DFT results

Interstitial Pt in wurtzite InN (space group P63mc) was studied in r2SCAN, where its minimum Pt–N interatomic distance in charge state +2 equals 1.87 Å and its minimum Pt–N interatomic distance in charge state +1 equals 1.95 Å.